Calculations on bismuth incorporated on the cadmium sublattice in orthorhombic copper cadmium germanium sulfide (1 in every 4 substituted) with r2SCAN yield a net spin moment of the cell of 1 μB and a largest spin moment on one atom of 0.295 μB.
Calculations on a neutral Sc vacancy (6-fold site) in Sc3AlO6 in C2/m (40-atom cell) with vdW-DF2 yield a net spin moment of the cell of 2.953 μB and a largest spin moment on one atom of 0.508 μB.
With HSE06, we obtain for neutral antisite silver on the selenium sublattice (next to 1 Ag, 2 Na and 3 Y) in NaY2AgSe4 in P2/m (32-site supercell) (remark: doubtful) a net spin moment of the cell of 0.000 μB and a largest spin moment on one atom of 0.000 μB.
Calculations on germanium incorporated on the gallium sublattice in AgCd2GaSe4 in I-42m (1 in every 5 substituted) with r²SCAN+D3(BJ) (remark: doubtful: the moment doesn't fit the electron count, so bands are partly filled on this k-mesh) yield a net spin moment of the cell of 0.750 μB and a largest spin moment on one atom of 0.126 μB.
Calculations on Cl substituting for Se in BeZn3Se4 in P-43m (1 in 16) with PBEsol yield a net spin moment of the cell of 0.926 μB and a largest spin moment on one atom of 0.050 μB.
Calculations on a neutral vacancy on the manganese sublattice (site 2 of 2) in MgMn2P2O8F2 in P1 (30-site supercell) with r2SCAN (remark: doubtful: the cell isn't fully relaxed) yield a net spin moment of the cell of 9 μB and a largest spin moment on one atom of 2.662 μB.
With r²SCAN+rVV10, we obtain for chromium incorporated on the calcium sublattice in fluorite calcium fluoride (1 in every 8 substituted) a net spin moment of the cell of 4 μB and a largest spin moment on one atom of 3.443 μB.
Calculations on chlorine incorporated on the oxygen sublattice (site 1 of 3) in trivanadium heptoxide in Pmmn (1 in every 28 substituted) with HLE16 yield a net spin moment of the cell of 4.995 μB and a largest spin moment on one atom of 1.916 μB.
Calculations on P substituting for O (site 3 of 6) in Bi2S3O12 in C2/c (1 in 24) with r²SCAN+rVV10 yield a net spin moment of the cell of 1 μB and a largest spin moment on one atom of 0.419 μB.
With PBEsol, we obtain for Dy substituting for Lu in scheelite-type LuVO4 in I41/a (25% Dy) a net spin moment of the cell of 5 μB and a largest spin moment on one atom of 4.873 μB.
With LDA, we obtain for indium incorporated on the zinc sublattice (site 5 of 7) in CdZn7Te8 in P3m1 (1 in every 21 substituted) (remark: doubtful) a net spin moment of the cell of 0.000 μB and a largest spin moment on one atom of 0.000 μB.
Calculations on selenium incorporated on the iodine sublattice (site 3 of 3) in Ba4PI5 in P-1 (1 in every 15 substituted) with PBEsol yield a net spin moment of the cell of 1 μB and a largest spin moment on one atom of 0.441 μB.
With LDA, we obtain for a neutral vacancy on the gallium sublattice (site 2 of 2) in In5Ga2As7 in R3m (42-site supercell) (remark: doubtful: the moment doesn't fit the electron count, so bands are partly filled on this k-mesh) a net spin moment of the cell of 1.18 μB and a largest spin moment on one atom of 0.318 μB.
Calculations on nitrogen incorporated on the oxygen sublattice (3-fold site) in LiH3O2 in C2/m (1 in every 16 substituted) with MS2 yield a net spin moment of the cell of 1 μB and a largest spin moment on one atom of 0.322 μB.
With r2SCAN, we obtain for antimony incorporated on the sulfur sublattice (site 2 of 2) in silver gallium sulfide in Pna2_1 (1 in every 16 substituted) a net spin moment of the cell of 1 μB and a largest spin moment on one atom of 0.258 μB.
With HSE06, we obtain for a neutral F interstitial in Cs2IrFCl5 in I4mm (36-atom cell) a net spin moment of the cell of 3 μB and a largest spin moment on one atom of 0.598 μB.
With LDA, we obtain for tungsten incorporated on the potassium sublattice in cubic potassium tantalate (1 in every 8 substituted) (remark: doubtful: the moment doesn't fit the electron count, so bands are partly filled on this k-mesh) a net spin moment of the cell of 3.754 μB and a largest spin moment on one atom of 2.924 μB.
With TM, we obtain for a neutral vacancy on the fluorine sublattice in sodium hexafluoroiridate(IV) in P-31m (27-site supercell) a net spin moment of the cell of 2 μB and a largest spin moment on one atom of 0.647 μB.
Calculations on a neutral vacancy on the calcium sublattice in Ca2NI in P6_3/mmc (32-site supercell) with PBEsol (remark: doubtful: the moment doesn't fit the electron count, so bands are partly filled on this k-mesh) yield a net spin moment of the cell of 1.674 μB and a largest spin moment on one atom of 0.460 μB.
With PBEsol, we obtain for a neutral vacancy on the fluorine sublattice (site 3 of 4) in KSb4F13 in I-4 (36-site supercell) a net spin moment of the cell of 1 μB and a largest spin moment on one atom of 0.144 μB.
Calculations on neutral oxygen at an interstitial site in Fr2NaFeCl6 in Fm-3m (30-site supercell) with PBEsol yield a net spin moment of the cell of 17 μB and a largest spin moment on one atom of 3.894 μB.
Calculations on neutral copper at an interstitial site in BaTiP2S8 in P-3 (36-site supercell) with EV93 yield a net spin moment of the cell of 1.003 μB and a largest spin moment on one atom of 0.295 μB.
With PBEsol+D3(BJ), we obtain for Pb substituting for Ga (site 1 of 3) in GaAlAs2 in P3m1 (1 in 12) (remark: doubtful) a net spin moment of the cell of 0.294 μB and a largest spin moment on one atom of 0.028 μB.
With PBEsol, we obtain for silicon incorporated on the oxygen sublattice (5-fold site) in cadmium stannate in Pbam (1 in every 16 substituted) (remark: doubtful) a net spin moment of the cell of 0.499 μB and a largest spin moment on one atom of 0.123 μB.